Simulation summary

| crystal | symmetry | case | theory | remark | result | measured |
|---|---|---|---|---|---|---|
| CdSb₂Ti | R3m | - | DFT (LDA) | - | calculated band gap 0.00 eV | - |
| BrKO₃ | R3m | -2% isotropic strain within the (0001) plane | GLLB-SC | - | CBM effective mass 0.99 mₑ | - |
| YLuO3 | P-3m1 | - | PW91 | - | calculated band gap 4.34 eV | - |
| Mn2PtGa | Pmmm | -1% uniaxial strain along [010] | DFT-PBEsol | - | volume per atom 13.5 Å3/atom | - |
| W | Im-3m | - | DFT (r2SCAN) | - | density of electronic states g(E) within roughly 0.2 eV on either side of the Fermi level 0.389 states/eV per atom; Fermi-surface average of vF 8.464 10⁵ m/s | - |
| Bi₅SbTe₉ | - | atomically thin sheet, -0.5% in-plane biaxial strain | r2SCAN+rVV10 | - | conduction band minimum below the vacuum level 4.20 eV | - |
| HfSi3CGe3 | Pmm2 | - | DFT-PBEsol | - | ΔHf 0.10 eV per atom | - |
| AlAsIn₂P₂ | P3m1 | -3% isotropic strain within the (0001) plane | GW (G₀W₀@PBE) | - | calculated band gap 1.46 eV | - |
| CoMoO₆Sc₂ | C2/m | - | DFT-PBE | doubtful | magnetic moment 0.10 μB/atom | - |
| AlB₃N₄ | Imm2 | at 1 gigapascals | PBE+D3(BJ) | - | volume per atom 9.6 Å3/atom | - |
| AlCuMnSn | P4mm | +2.4% isotropic strain within the (001) plane | DFT-PBE | - | magnetic moment 0.00 μB/atom | - |
| wolframite nickel tungstate | - | NM calculation | vdW-DF | - | calculated band gap 0.00 eV | NiWO4 (wolframite, P2/c): band gap 2.97 eV |
| C₃Si | P4̄m2 | ε_biax = +2% in the (001) plane, all other strains zero | rSCAN | - | energy relative to the unstrained structure 12.96 meV/atom; average in-plane stress (tensile positive) 12.66 GPa | - |
| CdS₅Zn₄ | R3m | - | DFT-PBEsol | - | ρ 4.376 g/cc; mean distance to the closest neighbouring atom 2.334 Å; cell parameter a 3.845 Å; lattice constant c 47.52 Å; ⟨dNN⟩ (S site, 4-fold coordination) 2.364 Å | - |
| CdMgO₃Zn | P3̄m1 | - | DFT-PBEsol | - | volume per atom 10.7 Å3/atom | - |
| CHf₂N | R3̄m | uniaxial strain ε = -0.75% along [0001] | SevenNet-l3i5 (machine-learned potential) | - | volume per atom 12.1 Å3/atom | - |
| AlGa₂InO₆ | R3 | - | SCAN | doubtful: it includes the strain energy of another functional's geometry | ΔHf -2.32 eV per atom | - |
| AlAs₂In₂Sb | P3m1 | at 4 gigapascals | DFT-PBE | - | calculated band gap 0.00 eV | - |
| CdHgZn2S4 | P3m1 | - | DFT (r2SCAN) | - | hole conductivity effective mass (directional harmonic mean) 0.425 mₑ; G_Hill 22.66 GPa; Young's modulus (Voigt–Reuss–Hill average) 61.01 GPa; C11 93.02 GPa; C12 50.50 GPa | - |
| KLiNb₂O₆ | R3m | -0.8% isotropic strain within the (0001) plane | DFT (r2SCAN) | - | calculated minimum direct energy gap 2.536 eV | - |
| N₂TaV | Amm2 | -0.8% isotropic strain within the (001) plane | PET-OMat-S (machine-learned potential) | - | volume per atom 9.7 Å3/atom | - |
| BIn₃N₄ | Cmc2₁ | - | PBE+D3(BJ) | doubtful: the gap is so narrow that the bands may be inverted | CBM effective mass 0.07 mₑ | - |
| NaCl-type magnesium telluride | - | uniaxial strain ε = -2% along [111] | PET-OMAD-S+D3(BJ) (machine-learned potential) | - | energy relative to the unstrained structure 2.173 meV/atom; longitudinal stress in uniaxial tension (+) or compression (−) -1.436 GPa | - |
| NaCl-type potassium iodide | - | - | DFT (LDA) | - | Poisson's ratio from the Hill-averaged bulk and shear moduli 0.305; longitudinal sound speed in the polycrystalline material 2.754 km/s; polycrystalline shear wave velocity 1.460 km/s; ΘD (elastic) 142.9 K | Poisson's ratio 0.3, longitudinal speed of sound 2.496 km/s (NaCl structure, polycrystal, derived from elastic constants and density, VRH average), transverse speed of sound 1.387 km/s (rock salt, single crystal, 298 K, Hill average of single-crystal constants, ultrasonic pulse), Debye temperature 132 K (cubic) |
| CrMo₃N₄ | P6̄m2 | -1.6% isotropic strain within the (0001) plane | SevenNet-0 (machine-learned potential) | - | volume per atom 9.7 Å3/atom | - |
| GaInPSb | R3m | - | DFT-PBEsol | - | volume per atom 27.1 Å3/atom | - |
| sulfur | P3₂21 | +0.75% isotropic strain within the (0001) plane | DFT (LDA) | - | calculated band gap 1.83 eV | unstrained S (orthorhombic, Fddd): band gap 2.6 eV |
| WMoO5 | Amm2 | +3.6% biaxial strain in the (001) plane | DFT (LDA) | - | density of electronic states g(E) within roughly 0.2 eV on either side of the Fermi level 0.452 states/eV per atom; energy relative to the unstrained structure 56.17 meV/atom; average in-plane stress (tensile positive) 17.65 GPa | - |
| Mg₄S₂SeTe | Imma | Imma atomic arrangement with 62% mixed pairs | DFT-PBE | doubtful: it includes the strain energy of another functional's geometry | energy relative to the Cmmm ordering -18.93 meV/atom | - |
| CdSeTeZn | P3m1 | uniaxial strain ε = -4.5% along [11̄00] | DFT-PBE | - | average Poisson strain 1.400 % | - |
| BiLi₂S₄Sb | Pmma | - | DFT-PBE | - | ΔHf -0.65 eV per atom | - |
| MgSnS2 | P4/nmm | - | rVV10 | without LO-TO splitting | highest Γ-point phonon frequency 374 cm^-1 | - |